Calculated properties

When LuInSe$_{2}$ (space group #166) is calculated with r2SCAN+rVV10, the computed E$_{g}$^dir is 1.86 eV.

When vacancy-ordered double perovskite Rb$_{2}$HfBr$_{6}$ is calculated with HSE06, the computed E$_{g}$^dir is 4.27 eV.

We ran r2SCAN+rVV10 on KBiSe$_{2}$ (space group #166) and found that its crystal density is 5.62 g/cm³, its formation energy ΔE$_{cp}$ relative to the most competing phases is -66 meV atom⁻¹ and its atomisation energy per atom is 3.15 eV atom⁻¹.

We ran r2SCAN+rVV10 on Ba2PI (space group R-3m) and found that its mean atomic volume is 39.9 Å^3/atom.

When Ti$_{2}$Rh$_{5}$Al (space group #55) is calculated with r2SCAN, the mean atomic volume is 13.9 Å^3/atom.

When chalcopyrite CuGaSe$_{2}$ is calculated with r2SCAN, the magnetization M is 0.00 μ_B/atom.

When chalcopyrite MgSiN$_{2}$ (space group #122) is calculated with DD-r2SCANH, the difference between the lowest direct and fundamental band gaps (E$_{dir}$ − E$_{g}$) in DD-r2SCANH is 0.22 eV.

When NiAs-type RhBi (space group P63/mmc) is calculated with r2SCAN, the formation enthalpy is -0.19 eV atom⁻¹.